DFT results

Task: estimate the GGA-PBEsol result for Ti3Co5 [No. 65] (+0.5% strain applied along the [001] axis).
Answer: mean density of states in a window of roughly ±0.2 eV centred on EF 0.661 states/eV per atom, spin polarisation in the vicinity of the Fermi level -16.17 %, highest spin magnetic moment among all atomic sites 0.426 Bohr magnetons, strain energy 0.089 meV atom⁻¹ and stress along the uniaxial loading direction (positive for tension) 1.021 GPa

Q: What does GGA-PBEsol give for Sc3CoGa [No. 194]?
A: The mean density of states in a window of roughly ±0.2 eV centred on EF is 0.861 states/eV per atom.

Q: What does r2SCAN+rVV10 give for CaRuPtSi2 [No. 119]?
A: The mean density of states in a window of roughly ±0.2 eV centred on EF is 0.288 states/eV per atom.

Q: What does vdW-DF-cx give for Ba2PdO3 [No. 71] (cell parameters taken from Sr2PdO3)?
A: The mean density of states in a window of roughly ±0.2 eV centred on EF is 0.132 states/eV per atom.

Task: estimate the PBEsol+SOC result for MgCoCu2B [No. 123].
Answer: mean density of states in a window of roughly ±0.2 eV centred on EF 0.628 states/eV per atom

Q: What does HSE give for Fe2Te [No. 63]?
A: The mean density of states in a window of roughly ±0.2 eV centred on EF is 0.319 states/eV per atom, the spin polarisation in the vicinity of the Fermi level is 5.68 % and the highest spin magnetic moment among all atomic sites is 3.031 Bohr magnetons.

Q: What does LAK give for NbWCN [P3m1]?
A: The mean density of states in a window of roughly ±0.2 eV centred on EF is 0.438 states/eV per atom.

Q: What does r²SCAN give for GePtS2Te2 [P-3m1]?
A: The mean density of states in a window of roughly ±0.2 eV centred on EF is 0.532 states/eV per atom.

Q: What does MS-B86bl give for PdCuAsO [No. 129] ((001) biaxial strain, ε = +1.5%)?
A: The mean density of states in a window of roughly ±0.2 eV centred on EF is 0.533 states/eV per atom.

Task: estimate the LDA result for Co2FeNiS6 [No. 146].
Answer: mean density of states in a window of roughly ±0.2 eV centred on EF 0.458 states/eV per atom

Task: estimate the BEEF-vdW result for In3S4 [Cmmm] (-3% uniaxial strain along [010]).
Answer: mean density of states in a window of roughly ±0.2 eV centred on EF 0.148 states/eV per atom and stress along the uniaxial loading direction (positive for tension) -3.002 GPa

Q: What does r2SCAN+SOC give for CrSi2-type TaGe2?
A: The mean density of states in a window of roughly ±0.2 eV centred on EF is 0.345 states/eV per atom.